| Formula | Space group | System | Functional | Bulk modulus [GPa] | experiment |
|---|---|---|---|---|---|
| RuCo3GeSi3 | R3 | - | PET-OMat-S (machine-learned potential) | 197 | - |
| Al₃S₄ | Cmmm | - | DFT-r2SCAN | 80 | - |
| Ni₂Fe | P2/m | - | MACE-MPA-0 (machine-learned potential) | 190 | - |
| Nb₂Mn | I4/mmm | - | DFT-PBEsol | 217 | - |
| Ba₂SrCaTe₄ | P2/m | - | PET-OMat-S (machine-learned potential) | 30 | - |
| Fe₇Co | Pmmm | - | DFT-r2SCAN | 181 | - |
| MgLi₂PbS₄ | I-42m | - | MACE-MPA-0 (machine-learned potential) | 37 | - |
| BaLiBi | P6₃/mmc | - | DFT-PBEsol | 30 | - |
| Ti₂CoNiGe₂ | Pmc2₁ | lattice parameters set to Ti₂CoIrGe₂ values | DFT-r2SCAN | 133 | - |
| Ba2PdTe | R-3m | - | DFT-HSE06 | 28 | - |
| cubic perovskite BaTiO₃ | - | - | WC | 174 | bulk modulus 200 GPa (cubic perovskite) |
| In₃Al₅As₃Sb₅ | R3m | lattice parameters set to Ga₃Al₅As₃Sb₅ values | DFT-r2SCAN | 77 | - |